Simulation summary

With B3LYP-D3(BJ), we obtain for HF with trifluoroacetic acid, 215 °C, 20000 Pa (remark: the pressure is the additive's, beside 1,000 Pa of HF) a transition-state energy E_TS for the additive-assisted reaction on oxide of 0.26 eV.